First-principles data

Formula & Space group & Method & net spin moment [μ_B/atom] \\
\hline
TaHfSrNaO$_{6}$ & P2$_{1}$, no. 4 & HSE06 & 0.0 \\